First-principles data

Formula; Symmetry; Case; Method; Remark; Energy of substitution [eV]
La2Au3GaAl4; C222, no. 21; Y_La defect, sublattice concentration 1/6; SevenNet-l3i5 (machine-learned potential); -; 0.4
Li2SrAg2P2; R-3m, no. 166; Si_P defect, sublattice concentration 1/8; r2SCAN+SOC; -; 1.5
chalcopyrite CuAlS2; -; Ge_Al defect, sublattice concentration 1/8; r2SCAN meta-GGA; -; 3.3
TaNbCo3Cu; R3m; Ti substituting for Ta, 1 in 4; vdW-DF3-opt1; doubtful: it includes the strain energy of another functional's geometry; -0.3
SrFeCr2O8; P-3; F substituting for O (1-fold site), 1 in 24; r2SCAN+rVV10; doubtful: it includes the strain energy of another functional's geometry; -0.9
ordered Sc0.5Ga0.25Al0.25N; P2/m, no. 10; In_Al defect, sublattice concentration 1/4; DFT-LDA; doubtful: it includes the strain energy of another functional's geometry; 3.6
quadruple perovskite LaCr4Cu3O12; -; B_O defect, sublattice concentration 1/24; r2SCAN meta-GGA; doubtful; 4.9
ZrS; P4/nmm; Pd substituting for Zr, 1 in 16; PET-OMat-S (machine-learned potential); -; 1.0
SnS2; R-3m, no. 166; Ag_Sn defect (site 1 of 2), sublattice concentration 1/12; rVV10; -; 2.5
orthorhombic SrSnO3; Pnma; P substituting for O (5-fold site), 1 in 24; SevenNet-0+D3(BJ) (machine-learned potential); -; 6.1
α-NiMoO4; C2/m, no. 12; Nb_Mo defect (site 1 of 2), sublattice concentration 1/4; SCAN+rVV10; doubtful: it includes the strain energy of another functional's geometry; -1.0
Ge2Bi2Te5; P1; As substituting for Te (site 10 of 10), 1 in 20; r2SCAN meta-GGA; doubtful: it includes the strain energy of another functional's geometry; 0.7